Computed values

- BaPb2P2 (space group R-3m): r²SCAN density 6.50 g cm⁻³, E_hull (compound itself excluded from the hull) 105 meV per atom, cohesive energy of the solid 3.43 eV per atom, DOS at the Fermi level 0.02 per eV per atom
- lead magnesium niobate (Pb3MgNb2O9) (space group Cmmm), gap: HSE06, wavelength: 589, thickness: 500: an independent-particle absorption spectrum with spin-orbit coupling (PBE, with HSE06's shift) Abbe number including spin–orbit coupling 13.0
- La4Si3 (space group I-43d): PBEsol, harmonic lowest Γ-point optical phonon frequency (PBEsol, negative if imaginary) 63 cm⁻¹, PBEsol wavenumber of the highest mode at q = 0 with no LO-TO correction 243 cm⁻¹, PBEsol frequency of the softest cell-doubling mode (negative values denote imaginary modes) 45 cm⁻¹, PBEsol frequency of the most unstable phonon mode (negative, or 0 if no mode is unstable) 0 cm⁻¹, ω_max (PBEsol phonons) 255 cm⁻¹, centroid of the PBEsol phonon density of states 138 cm⁻¹
- LaRuC2 (space group Cc): a learned potential, on a structure that the potential relaxed and DFT didn't mean atomic volume of the structure optimised with a machine-learned potential and not with DFT 14.85 Å^3/atom, ΔEf with both energy and relaxation from an ML potential instead of DFT -0.185 eV per atom, ML-potential decomposition energy (negative if stable, structure relaxed by the potential and not by DFT) 57 meV per atom
- lanthanum oxybromide (LaOBr) (space group P4/nmm): r2SCAN, of the electrons alone, at long wavelengths n_max − n_min 0.065, refr. index 2.090; vs experimental value: LaOBr (tetragonal, P4/nmm): refractive index 2 (Tb- or Tm-doped phosphor)
- orthorhombic-II zirconia: r²SCAN negative of the reaction energy with ice 0.00 eV per molecule
- ThRh2Si2 (space group I4/mmm): r²SCAN E_form -1.14 eV per atom
- V3OBr6 (space group C2/m): r2SCAN+rVV10, averaged at 300 K avg. mh* 5.97 m0
- Cs2Sr(TeO3)2 (space group R-3m): HSE computed band gap 4.78 eV
- KZn2(BO3)Cl2 (space group R32): HSE computed min. direct gap 5.97 eV
- Chevrel-phase BaMo6S8: r²SCAN total magnetic moment per atom 0.13 Bohr magnetons per atom
- Sr2LuIn3O8 (space group Pmn2_1): r²SCAN computed band gap 2.87 eV
- Tm2PS2F (space group P2_1/m), temperature: 300: Boltzmann equation in PET-OMat, on a structure that the potential relaxed and DFT didn't mean lattice thermal conductivity κL at room temperature (BTE, machine learning potential) 3.71 W/(m·K), κph at room temperature along the most thermally conductive direction, from the BTE using a machine learning potential (MLP) 4.42 W/(m·K), phonon thermal conductivity κph in the direction where it is lowest, from the Boltzmann equation with an ML potential at room temperature 2.45 W/(m·K), ratio of κL along the most conductive direction to that along the least conductive at room temperature (Boltzmann transport, ML interatomic potential) 1.80, average isotopically pure lattice thermal conductivity at room temperature (BTE, machine-learning potential) 3.72 W/(m·K), average phonon linewidth-to-frequency ratio at room temperature from the Boltzmann transport equation with a machine-learned interatomic potential 2.3 %
- CaNi2As2 (space group I4/mmm): GGA-PBEsol room-temperature resistivity 24.3 μΩ-cm
- KHfF5 (space group C2/c): r²SCAN (remark: without LO-TO splitting) highest Γ-point phonon frequency 601 cm⁻¹
- ScMo3B4 (space group Amm2): r²SCAN total magnetic moment per atom 0.00 Bohr magnetons per atom
- calcium nitride chloride (Ca2NCl) (space group R-3m): HSE computed min. direct gap 3.50 eV
- YIr2Ge2 (space group I4/mmm): r²SCAN computed band gap 0.00 eV
- GaAl2N3 (space group P3m1), temperature: 300: Boltzmann equation in PET-MAD (on a structure that the potential relaxed and DFT didn't) mean lattice thermal conductivity κL at room temperature (BTE, machine learning potential) 116.2 W/(m·K), κph at room temperature along the most thermally conductive direction, from the BTE using a machine learning potential (MLP) 145.3 W/(m·K), phonon thermal conductivity κph in the direction where it is lowest, from the Boltzmann equation with an ML potential at room temperature 57.9 W/(m·K), ratio of κL along the most conductive direction to that along the least conductive at room temperature (Boltzmann transport, ML interatomic potential) 2.51, average isotopically pure lattice thermal conductivity at room temperature (BTE, machine-learning potential) 122.7 W/(m·K), MFP below which phonons contribute 50% of κ_lat at room temperature (ML potential, BTE) 147.4 nm
- Tl3Ag2SbTe4 (space group C2/m): r2SCAN+rVV10 total magnetic moment per atom 0.00 Bohr magnetons per atom
- LiSn(NH2)3 (space group P2_1/c): the Bethe-Salpeter equation (on r2SCAN's bands) total oscillator strength density of the lowest-lying bright exciton 2.35 per nm³, exciton singlet–triplet splitting 672.4 meV, first bright exciton's oscillator strength in its most strongly absorbed polarisation 7.1 per nm³, lowest singlet exciton binding energy from the Bethe–Salpeter equation 0.794 eV, energy separation from S1 to the first bright excitonic state 0.000 meV, offset above S1 of the lowest singlet exciton that is not optically dark 0.000 meV
- La2ZnO4 (space group I4/mmm): a calculation of effective masses (r2SCAN on HSE06's structure, without spin-orbit coupling) ⟨mh*⟩ (r²SCAN) 0.71 m0, electron DOS mass 0.59 m0, electron effective mass in the lightest direction 0.52 m0, electron effective mass in the heaviest direction 0.79 m0, energy separation to the next conduction band at the CBM 1.22 eV, m*_DOS,h 2.16 m0
- CeIrN (space group P42/mmc): r²SCAN (remark: the magnetic order is undecided) total magnetic moment per atom 0.30 Bohr magnetons per atom
- Cs2Li6SeS3 (space group Cm): r2SCAN+rVV10 total magnetic moment per atom 0.00 Bohr magnetons per atom